First-principles data

* N on C's site near the interface of nitrided SiO2 on the polar faces of 4H-SiC, 1.4 Å into 4H-SiC from interface 1, Si face (0001) of 4H-SiC against nitrided SiO₂: HISS (remark: one site in one model; shallow levels aren't counted) stable charge with the Fermi level at the VBM of 4H-SiC 1 e, stable charge with the Fermi level at the CBM of 4H-SiC -1 e